{"compound": "Y3IrO", "space_group": "Cmcm", "system": "(100) surface, 3.7 Å film", "method": "r2SCAN", "specific surface energy [J/m²]": 0.86}
{"compound": "ScZrGe(001)", "space_group": "P4/nmm", "system": "film 22.5 angstroms in thickness", "method": "r2SCAN", "specific surface energy [J/m²]": 0.99}
{"compound": "La2NTe(100)", "space_group": "P4/nmm", "system": "film 9.4 angstroms in thickness", "method": "WC", "specific surface energy [J/m²]": 0.80}
{"compound": "AuIn2Sn2Sb(11-20)", "space_group": "R-3m", "system": "film 8.1 angstroms in thickness", "method": "HSE06", "remark": "doubtful: it includes the strain energy of another functional's geometry", "specific surface energy [J/m²]": 0.38}
{"compound": "PdNiGe(10-10)", "space_group": "P-62m", "system": "film 21.5 angstroms in thickness", "method": "MACE-MPA-0 (machine-learned potential)", "specific surface energy [J/m²]": 1.35}
{"compound": "FePd8(110)", "space_group": "I4/mmm", "system": "film 11.6 angstroms in thickness", "method": "MEAM (force field)", "specific surface energy [J/m²]": 1.76}
{"compound": "Fe2Pd8Al(001)", "space_group": "C2/m", "system": "film 11.6 angstroms in thickness", "method": "r2SCAN", "specific surface energy [J/m²]": 1.84}
{"compound": "CsMoO3(110)", "space_group": "P21/m", "system": "film 8.0 angstroms in thickness", "method": "PBEsol+SOC", "remark": "doubtful: it includes the strain energy of another functional's geometry", "specific surface energy [J/m²]": 0.31}
{"compound": "copper(II) tantalate(100)", "space_group": "P-1", "system": "film 7.3 angstroms in thickness", "method": "HSE06", "remark": "not the ground state", "specific surface energy [J/m²]": 0.77}
{"compound": "LaRhIn2(001)", "space_group": "Cmcm", "system": "film 4.0 angstroms in thickness", "method": "r²SCAN+SOC", "remark": "doubtful: it includes the strain energy of another functional's geometry", "specific surface energy [J/m²]": 1.23}
{"compound": "BaCoTe2O8(100)", "space_group": "C2/m", "system": "film 8.5 angstroms in thickness", "method": "PBEsol", "specific surface energy [J/m²]": 0.20}
{"compound": "VTi3C3N(11-20)", "space_group": "R3m", "system": "film 4.5 angstroms in thickness", "method": "PBEsol", "specific surface energy [J/m²]": 3.72}
{"compound": "NaBi3O4Br2(110)", "space_group": "Amm2", "system": "film 3.9 angstroms in thickness", "method": "PBEsol", "specific surface energy [J/m²]": 0.45}
{"compound": "Nb2Ru6B(111)", "space_group": "Fm-3m", "system": "film 18.2 angstroms in thickness", "method": "PET-OMat-S (machine-learned potential)", "specific surface energy [J/m²]": 2.31}
{"compound": "Mg2PdSn2(001)", "space_group": "I41/amd", "system": "film 19.6 angstroms in thickness", "method": "vdW-DF2", "remark": "doubtful: it includes the strain energy of another functional's geometry", "specific surface energy [J/m²]": 0.25}
{"compound": "Na2Li2SrP2", "space_group": "R-3m", "system": "(11-20) surface, 4.4 Å film", "method": "PBEsol", "specific surface energy [J/m²]": 0.59}
{"compound": "Hf2Au3(100)", "space_group": "P4/nmm", "system": "film 8.8 angstroms in thickness", "method": "LDA", "remark": "doubtful: it includes the strain energy of another functional's geometry", "specific surface energy [J/m²]": 2.34}
{"compound": "Zr4NiGa(100)", "space_group": "I422", "system": "film 10.0 angstroms in thickness", "method": "PBEsol", "specific surface energy [J/m²]": 2.06}
{"compound": "ordered GaAs0.5Sb0.5(100)", "space_group": "Pmn21", "system": "film 10.4 angstroms in thickness", "method": "r2SCAN", "specific surface energy [J/m²]": 0.59}
{"compound": "La3RhPt2In3(10-10)", "space_group": "P-62m", "system": "film 19.9 angstroms in thickness", "method": "MACE-MPA-0 (machine-learned potential)", "specific surface energy [J/m²]": 0.91}
{"compound": "PdNi3B2", "space_group": "Fmm2", "system": "(110) surface, 7.5 Å film", "method": "PBEsol", "remark": "doubtful: the cells may differ in a second way, such as a distortion that only some of them made, so their differences needn't come from the stated change", "specific surface energy [J/m²]": 2.18}
{"compound": "Th2N2Se", "space_group": "P-3m1", "system": "(11-20) surface, 6.0 Å film", "method": "MACE-MPA-0 (machine-learned potential)", "specific surface energy [J/m²]": 1.13}
{"compound": "Sr3In2P4(001)", "space_group": "Pnnm", "system": "film 4.3 angstroms in thickness", "method": "PBEsol", "specific surface energy [J/m²]": 0.78}
{"compound": "Ag2SiAs2(110)", "space_group": "I-42d", "system": "film 7.2 angstroms in thickness", "method": "PBEsol", "specific surface energy [J/m²]": 0.51}